Computed values

3R-MoSe₂ in #160, uniaxial [0001] strain of -2% / GFN1-xTB (tight binding) (remark: doubtful: it relaxed to a cell whose proportions differ from the given one's by over 8%) / mean electron effective mass: 0.93 m_e; vs measured: MoSe2 (P63/mmc): electron mass = 0.8 m_e (monolayer)
tetragonal Sr₃Lu₂O₅Te in #123 / SevenNet-l3i5 (machine-learned potential) / volume: 19 Å³/atom